- otherwise passivated Si(001)-(2×1):Cl surface, reaction SiCl4(g) → SiCl3* + Cl* (dissociative adsorption) at the two atoms of one dimer (bare Si and bare Si), cell area 2.36 nm²: r2SCAN+rVV10 (remark: this method missed its lab check on barriers) E(TS) − E(adsorbed reactants) 0.58 eV, transition state energy E_TS referenced to the non-interacting reactants 0.09 eV, activation barrier for the reverse reaction 2.20 eV, maximum cumulative rise in energy from any state to a later one on the reaction profile, net of any dips 0.58 eV
- hydroxylated (101) surface of α-cristobalite SiO2, 4.9 OH nm⁻², all single silanols, reaction Ge-O-H* + HfCl4 → Ge-O-HfCl3* + HCl (next cycle's ligand exchange; following O-H* + GeCl4 → O-GeCl3* + HCl and then O-GeCl3* + H2O → O-GeCl2(OH)* + HCl and then O-GeCl2(OH)* + H2O → O-GeCl(OH)2* + HCl and then O-GeCl(OH)2* + H2O → O-Ge(OH)3* + HCl; the grafted Ge is bonded to one O of the surface), 1.63 nm² supercell: RPBE//r2SCAN+rVV10 (remark: r2SCAN+rVV10 missed its lab check on barriers) surface reaction barrier from the adsorbed reactant, E_act 0.85 eV, relative energy of the transition state (zero = separated reactants) 0.70 eV, reverse barrier from the adsorbed products 0.26 eV, effective energy barrier including the desorption step (largest climb from any state to any later state) 0.85 eV